First-principles data

- P42/nmc-phase Hf$_{0.5}$Zr$_{0.5}$O$_{2}$ whose cation sites are 12.5% Ga and whose O sites are 3.12% vacant, the vacancies compensating the dopant, epitaxially strained to the (001) plane of the polar phase at 0% biaxial strain, in its own lowest-energy orientation, single Hf$_{14}$Zr$_{14}$Ga$_{4}$O$_{62}$ SQS: r²SCAN+rVV10 (remark: the tetragonal cell is distorted, and is tetragonal only on average) crystallographic density 7.874 g/cm3, effective infrared-active mode frequency 267 cm^-1
- F-transfer step from adsorbed Zn(C$_{2}$H$_{5}$)F to the Ir(111) surface, Zn(C$_{2}$H$_{5}$)F* → Zn(C$_{2}$H$_{5}$)* + F*: harmonic transition-state theory on optB88-vdW//rev-vdW-DF2 (remark: the same calculation in rev-vdW-DF2 missed its lab check on barriers; no saddle was found on the path) 200 °C forward rate constant, log10(k/s⁻¹) 10.8, 300 °C forward rate constant, log10(k/s⁻¹) 11.3, 400 °C forward rate constant, log10(k/s⁻¹) 11.7, log10 of the reaction probability per gas-surface collision at 300 °C 0.0
- initially clean, siloxane-capped alpha-quartz SiO$_{2}$(0001) after adsorption of 0.7 × 10¹⁴ HCl molecules/cm², cell area 1.44 nm²: r²SCAN+rVV10 (remark: a rebuilt layer, which a real surface needn't reach; from a provisional projection) average Si-O back-bond ICOHP before surface modification (bonds that stay intact, surface Si that receives 1 added Cl) -9.12 eV, average Si-O back-bond ICOHP after surface modification (unbroken bonds, surface Si with 1 added Cl) -8.79 eV
- CH$_{3}$NC(CH$_{3}$)NCH$_{2}$ on the Sc/Si-terminated ScSi(010) surface (c < a < b setting): rev-vdW-DF2 (remark: this method missed its lab check on binding energies; the program warned about an electronic state) harmonic free energy of adsorption at 10 Pa and 200 °C -1.88 eV, harmonic free energy of adsorption at 10 Pa and 300 °C -1.59 eV, harmonic free energy of adsorption at 10 Pa and 400 °C -1.29 eV
- a shorted capacitor of polar (Pca21) Hf0.5Zr0.5O2 (001) between NbN(110) electrodes, 8 cation planes thick, ordered alloy, rock-salt NbN strained to fit the film, abrupt single-domain model, polarization counted from cubic fluorite, planes counted from the interface that the polarization points away from: r²SCAN+rVV10 (remark: not checked against measurements) LDOS at E$_{F}$ (cation plane 7) 0.010 per eV per cation, LDOS at E$_{F}$ (cation plane 8) 0.11 per eV per cation
- gas-phase dissociative electron attachment e⁻ + Mg(NMe2)(OH) → Mg(NMe2)⁻ + OH: B2GP-PLYP-D3(BJ)//ωB97X-D3(BJ) (remark: not checked against measurements) thermochemical threshold E$_{th}$(0 K) 3.55 eV
- H-covered Si(001)-2×1, with one P atom just under the site, reaction SiH4(g) + H* → SiH3* + H2(g) (exchange with a surface group; the molecule's Si atom gives one of its own H atoms to the leaving group, and takes the surface's) at a surface Si atom, 2.36 nm² cell: HSE06-D3(BJ)//r²SCAN+rVV10 (remark: not checked against measurements; its electronic state is in doubt) adsorption energy prior to reaction, negative for binding -0.30 eV, E$_{rxn}$ (separated products vs. separated reactants) -0.26 eV, E$_{rxn}$ with the gaseous product still adsorbed, relative to the separated reactants -0.30 eV, E$_{des}$ (product) 0.04 eV
- NH$_{3}$* dissociation to NH$_{2}$* + H* on F/Mo(110) with 10.7 F atoms/nm², A = 1.12 nm²: RPBE//rev-vdW-DF2 (remark: the layer has a lower arrangement that the search missed; the barrier may be too high, as the path starts above the reactants' lowest state; any barrier to entering the layer is left out) transition-state energy referenced to the vapour-phase reactant 0.22 eV
- the reaction RuH2(PF3)* → RuH(PF3)* + H* on Ru(0001): harmonic transition-state theory on r²SCAN+rVV10//rev-vdW-DF2 (remark: the same calculation in rev-vdW-DF2 missed its lab check on barriers; the barrier may be too low, as DFT didn't follow the whole path) 200 °C forward rate constant, log10(k/s⁻¹) 12.0, 300 °C forward rate constant, log10(k/s⁻¹) 12.2, 400 °C forward rate constant, log10(k/s⁻¹) 12.3
- wurtzite AlN with Mg and Zr substituting for 12.5% and 12.5% of all cations, respectively, and occupying entire [0001] cation columns, Al$_{36}$Mg$_{6}$Zr$_{6}$N$_{48}$ supercell, cell relaxed to zero stress, no domain walls: DFT-HSE06 (remark: not checked against measurements) piezoelectric stress coefficient e$_{33}$ 2.01 C m⁻², piezoelectric stress coefficient e$_{31}$ -0.71 C m⁻², piezoelectric stress coefficient e$_{15}$ -0.29 C m⁻², effective piezoelectric stress coefficient e$_{31}$,f of a clamped film -1.53 C m⁻²
- free-standing 1T-SnSe$_{2}$ monolayer with Bi at the Sn site: rev-vdW-DF2 (remark: its spin or shape changed in this method; such values missed their lab check) (2+/+) charge transition level above the VBM -0.61 eV, (2+/+) charge transition level below the CBM 1.33 eV, (+2/+1) transition level referenced to vacuum -6.79 eV
- rock-salt MgO, $\mathrm{B_{i}}$ center, q = +3, defect density 1×10²⁰ cm⁻³, RTA at 300 K, without phonon-carrier scattering: r²SCAN + T-matrix and Boltzmann transport (remark: this method missed its lab check on dopants that give free carriers; the defect's scattering is probably a little low) frequency below which phonons contribute 50% of κ$_{L}$ 5.2 THz, phonon mean free path (MFP) at which cumulative κ reaches 50% of the total 32 nm
- a 2-atom Co cluster on monolayer 1T-SnS2, lowest form found, including any reaction with the surface: HSE06+D3(BJ)//r²SCAN+rVV10 (remark: the same calculation in r2SCAN+rVV10 missed its lab check; it reacts with the surface, and a lower structure may well be missing) per-atom dissociation energy of the supported cluster into isolated adatoms 0.10 eV, E$_{bind}$ per atom, free-atom reference (positive = stable) 3.09 eV
- gaseous Co(MeCp)2: PBE0-D3(BJ) (remark: a ground state's spin is unsure) shortest Co-C bond length (center to ligand) 2.079 Å, longest Co-C bond length, centre to ligand 2.129 Å, intrinsic atomic orbital (IAO) charge of the central Co atom 0.92 e, Bader charge of the central Co atom 0.74 e
- free-standing (100) slab of tetragonal (P42/nmc) ZrO$_{2}$ with 8 cation layers, indexed with a = 3.6 Å, b = 3.6 Å, c = 5.2 Å, clean slab biaxially strained by -3%: r²SCAN+rVV10 (remark: not checked against measurements) σ$_{11}$ for bulk material strained to match the film (axis 1 along the 5.05 Å in-plane cell edge, tension positive) -11.88 GPa, tension-positive in-plane stress of the strain-matched bulk at right angles to the 5.05 Å cell edge -9.27 GPa, unsigned in-plane shear stress of the strain-matched bulk in the direction of the 5.05 Å cell edge 0.05 GPa
- the gas-phase dissociative electron attachment e⁻ + TiCl3(OEt) → TiCl3⁻ + OEt: PBE0-D3(BJ)//ωB97X-D3(BJ) (remark: not checked against measurements; a structure keeps a stray imaginary mode) thermochemical threshold E$_{th}$(0 K) 1.85 eV
- H-passivated Si(110) surface with one H bonded to each top-layer Si, band of the Si-H stretch of SiH bonded to three Si (12 modes per cell), simulation cell of 1.3 nm²: DFT-PBEsol intensity-weighted harmonic frequency ΣI_iω_i/ΣI_i 2081 cm^-1
- the aqueous cleavage of the Ta-O bond of TaO(OH)2-OTaO(OH)2 (a cluster model of Ta2O5) by HF2⁻, 3 further explicit waters, etchant at 1 mol/L, a path on which the metal first binds the new group: LC-ωPBE-D3(BJ)/SMD//B3LYP-D4 (remark: this method missed its lab check; includes the metal's uptake of water; the metal may hold too few waters; forms with a further bridge, which can be much lower, were left out) relative Gibbs energy of IM3 (bond unbroken, new non-aqua ligand on the metal center, separated reactants = 0, 25 °C) -130.3 kJ mol⁻¹, ΔG of the product complex vs. separated reactants (25 °C) -101.6 kJ mol⁻¹
- hydroxylated ($\bar{1}$11) surface of monoclinic HfO$_{2}$ with 2.3 terminal and 2.3 bridging OH groups per nm², surface Hf atom (bonded to 6 O, and to O of the adsorbate; 1.6 Å below the adsorbate-free surface's top heavy atom) beside intact adsorbed benzaldehyde, surface concentration Γ = 0.76 nm⁻²: PBEsol ΔSCF on r²SCAN+rVV10 geometries (remark: its lab check passed, but had no case like this; less sure for a transition metal in a compound) Hf 4f7/2 CLS relative to the substrate component 0.29 eV
- the reaction cyclo[CH(SiH3)CHCHCHCH]* → (Cp)* + SiH3* on Si-terminated Mo3Si(110): r²SCAN+rVV10//rev-vdW-DF2 (remark: not checked against measurements) reaction energy at infinite separation of the adsorbed species -0.01 eV
- amorphous InGaZnO4 of low density (5.24 g/cm³), O atom (bonded to 2 Ga and 1 Zn; 2.84 Å from the defect) at an O vacancy holding one H (charge -1; as H on metal; the missing O was bonded to 2 In and 1 Ga; nearest metals Ga at 1.8 Å, In at 2.2 Å, In at 2.5 Å, Ga at 3.2 Å and In at 3.5 Å): DFT-r2SCAN (remark: not checked against measurements; a learned potential made the glass; metals trap two of the electrons, and in HSE06 such forms are almost never as stable as charge +1; includes a lasting rearrangement of the glass; without the cell's charged background, about 0.2 eV higher per unit of positive charge; with the core hole its sign may differ) initial-state O 1s core-level binding energy shift relative to the O average in the defect-free film 0.08 eV, initial-state ΔBE(O 1s) vs. the same atom without the defect 0.15 eV
- gas-phase reaction e + PtI → Pt⁺ + I + 2e: B2GP-PLYP-D3(BJ)//ωB97X-D3(BJ) (remark: not checked against measurements; includes a large, rough spin-orbit shift) thermochemical threshold E$_{th}$(0 K) 11.46 eV
- Si-N cleavage reaction in the SiN_x wet etch by aqueous HF (model cluster Si(OH)$_{2}$F-NHSiH$_{3}$), 3 additional explicit H₂O, etchant at 1 mol L⁻¹, associative reaction path: LC-ωPBE-D3(BJ)/SMD//B3LYP-D4 (remark: this method missed its lab check; the change with temperature is unreliable; ωB97M-V's Si-N barriers are far below those from measured etch rates) log10 k (Eyring, per bond, k in s⁻¹, 80 °C, 1 M etchant) 5.1
- hydroxylated α-Al2O3(0001), with 15.3 bridging OH per nm², Cl atom (in Cl2Zr; bonded to Zr) of the adsorbed product of the step O-H* + O-ZrCl3* → (O)2ZrCl2* + HCl (earlier: ZrCl4 binds at O-H and loses Cl as HCl), coverage 0.73 per nm²: PBEsol ΔSCF on r²SCAN+rVV10 geometries (remark: its lab check passed, but had no case like this; the product may have lower forms) Cl 2p3/2 XPS binding energy referred to the vacuum level of the surface before adsorption and calibrated to a single measured peak 202.28 eV